{"formula": "monoclinic HfO2", "sg": "P21/c", "case": "Tc on Hf's site, charge -2, spin 1/2, about C1 symmetry, nucleus: O with 2 Hf at 2.00 to 2.03 Å and 1 Tc at 2.07 Å, 2.07 Å from the atom with the most spin", "xc": "r2SCAN on HSE06 geometries", "¹⁷O nuclear quadrupole coupling e²Qq/h [MHz]": -1.88, "spin density integrated over the atom's Voronoi cell [electrons]": 0.031}